First-principles data

Rb2LiRhH6(11-20) surface (space group P-3m1), 8.9 Å thick film; DFT (r2SCAN); E_vac − E_CBM 1.65 eV
BaAgInP2 (space group C2/m), (110) surface, 8.1 Å film; DFT-PBEsol; E_vac − E_CBM 2.61 eV
MgSn4Te5(11-20) surface (space group R-3m), 4.4 Å thick film; hybrid DFT (HSE06); E_vac − E_CBM 3.55 eV
FrLiZnPo2(100) surface (space group I-4m2), 9.1 Å thick film; DFT (r2SCAN); E_vac − E_CBM 3.06 eV
K2PdS2(010) surface (space group Cmc21), 11.5 Å thick film; r²SCAN+SOC; E_vac − E_CBM 2.70 eV
Li3ClI2(100) surface (space group Imm2), 6.4 Å thick film; DFT-PBEsol; E_vac − E_CBM 1.90 eV
RaPo3 (space group P4/mbm), (100) surface, 4.1 Å film; DFT-PBEsol; E_vac − E_CBM 3.78 eV
CsAuClF2 (space group C2/m), (010) surface, 9.8 Å film; HSEsol; E_vac − E_CBM 4.70 eV
Mg2MnSe3 (space group Imm2), (100) surface, 8.4 Å film; DFT (r2SCAN) (remark: not the ground state); E_vac − E_CBM 3.55 eV
B-Ta2O5 (space group C2/c), (110) surface, 9.1 Å film; WC; E_vac − E_CBM 3.52 eV [measured: Ta2O5 (phase not stated): electron affinity 3.3 eV]
InAl2N3(100) surface (space group Imm2), 9.6 Å thick film; DFT-PBEsol; E_vac − E_CBM 4.04 eV
Cs3VO2S2 (space group Imm2), (100) surface, 16.3 Å film; hybrid DFT (HSE06); E_vac − E_CBM 1.36 eV
ordered GaP0.2As0.6Sb0.2(11-20) surface (space group R3m), 4.0 Å thick film; GAM; E_vac − E_CBM 3.52 eV
Y2ScN3(11-20) surface (space group P-3m1), 6.7 Å thick film; DFT (LDA); E_vac − E_CBM 2.35 eV
LaSeCl(100) surface (space group Pnma), 15.0 Å thick film; HISS; E_vac − E_CBM 4.32 eV
CuAl2Se3I(010) surface (space group Cm), 5.8 Å thick film; DFT-PBEsol; E_vac − E_CBM 4.74 eV